[PBEsol] PbCdSnTe3 (space group Imm2): density of electronic states g(E) within roughly 0.2 eV on either side of the Fermi level = 0.199 states/eV per atom
[r2SCAN+SOC] YCu2Si2 (space group I4/mmm), (100) surface, 3.9 Å film: density of electronic states g(E) within roughly 0.2 eV on either side of the Fermi level = 0.334 states/eV per atom
[HSE06+D3] ZrICl (space group C2/m), sheet, 1 layer: computed minimum direct band gap = 1.294 eV
[HSE06] VCo3Ga2 (space group P4/mmm), (101) surface, 10.4 Å film: computed band gap E_g = 0.00 eV
[LDA] MgGa3 (space group Pm-3m), neutral Ga interstitial, 32-atom cell, Ga-rich (remark: doubtful: it includes the strain energy of another functional's geometry): defect formation energy = 0.21 eV
[PBEsol] orthorhombic Mn6Ta5Hf(010) slab (space group Cmmm, no. 65), 12.9 Å thin film: γ_surf = 3.20 J m⁻²
[HSE06] monoclinic Pb4Na2Rb2Sb3As (space group Cm, no. 8): E_f = -0.31 eV atom⁻¹
[revPBE0] trigonal ZnMg5O6 (space group P-3m1, no. 164), V_O^{0} defect (site 1 of 3), cell size N_atoms = 48: computed energy of the lowest unoccupied state relative to the highest occupied state = 2.925 eV
[HSE06] antiperovskite SnSr3O (space group Pm-3m, no. 221), Se_Sn defect, 1 out of 8: net spin magnetisation per cell = 1.999 μ_B, largest local spin magnetic moment μ_spin = 0.025 μ_B
[r2SCAN] α-gadolinium sesquisulfide(001) slab, 22.6 Å thin film (remark: doubtful: it includes the strain energy of another functional's geometry): γ_surf = 1.19 J m⁻²
[HSE06] triclinic W2Nb2S5Se3 (space group P1, no. 1), Br_Se defect (site 1 of 3), 1 out of 6: density of electronic states g(E) within roughly 0.4 eV on either side of the Fermi level = 0.282 states/eV per atom
[LDA] Hf2WIrO8 (space group Cmm2) (remark: doubtful: it includes the strain energy of another functional's geometry): E_f = -2.80 eV atom⁻¹
[HSE06] orthorhombic perovskite yttrium indium oxide(001) slab, 8.2 Å thin film: average nearest-neighbour interatomic distance = 2.133 Å, height difference between the highest and lowest nuclei in the film = 7.155 Å, smallest interatomic separation = 2.067 Å
[r2SCAN] orthorhombic PtCoFe(100) slab (space group Imm2, no. 44), 5.3 Å thin film (remark: doubtful: it includes the strain energy of another functional's geometry): γ_surf = 2.06 J m⁻²
[PBEsol] hexagonal In3Sc10Sb3 (space group P-62m, no. 189), V_Sb^{0} defect, relative to the pure elements, supercell of 32 atoms: defect formation energy = 4.02 eV
[LDA] TeSe2, Cl substituting for Se in a sheet, 1 in 24 (remark: doubtful): CBM depth below vacuum = 4.85 eV